VSi2 (space group P6222), interstitial O, another low site, O next to 2 Si and 2 V, 1.66 Å from the nearest ideal Si site
functional: RPBE on rescaled r2SCAN geometries
remark: not checked against measurements
E − E_ref (no ZPE, ref. = most stable site in r2SCAN, with O adjacent to 2 Si + 2 V): 0.06 eV

Ni2Si (nickel silicide) (space group Pnma, no. 62), B interstitial (B_i), another low site, B next to 6 Ni and 3 Si, 1.30 Å from the nearest ideal Si site
functional: RPBE on rescaled r2SCAN geometries
remark: not checked against measurements
E − E_ref (no ZPE, ref. = most stable site in r2SCAN, with B adjacent to 5 Ni + 3 Si): 0.08 eV

Ti2N (titanium nitride) (space group P42/mnm, no. 136), He interstitial (He_i), another low site, He next to 4 Ti and 4 N, 1.93 Å from the nearest ideal Ti site
functional: r2SCAN+rVV10 on rescaled r2SCAN geometries
remark: not checked against measurements
E − E_ref (no ZPE, ref. = most stable site in r2SCAN, with He adjacent to 4 Ti + 1 N): 0.01 eV

TiAlN2 (space group I41/amd), interstitial Cl, another low site, Cl takes a site of N and pushes that atom out, Cl next to 3 Al and 3 Ti and 5 N, host N displaced off the lattice sites, 0.24 Å from the nearest ideal N site
functional: PBEsol on rescaled r2SCAN geometries
remark: not checked against measurements; the small cell strains the interstitial, raising its energy
site energy relative to the r2SCAN ground-state site (Cl with 3 Al, 3 Ti, 5 N neighbours, host N off lattice sites), no zero-point correction: 0.06 eV